Crystal  Symmetry  Method  Remark  ΔH_mix relative to Ga2SeTe2 (Cc) and Ga2STe2 (Cc) [meV atom⁻¹]
ordered Ga2Se0.5S0.5Te2  P1, #1  r2SCAN+SOC  doubtful: it includes the strain energy of another functional's geometry  0.591